formula, system, theory, remark, segregation energy with respect to the interstitial solute in bulk Ru (negative if bound) [eV]
hcp Ru (10-11)[1-210] symmetric tilt grain boundary containing B, "most stable interstitial segregation site, A = 0.66 nm² per solute atom", r2SCAN, this method missed its lab check, -0.52